DFT results

crystal, symmetry, functional, remark, result
tetragonal PtPdK2Cs2C4, P4_12_12, r2SCAN, -, bulk modulus B_0 37 GPa
monoclinic IrRhNdLaO6, Cm, HSE06, 4f levels left out, calculated E_g^dir 1.94 eV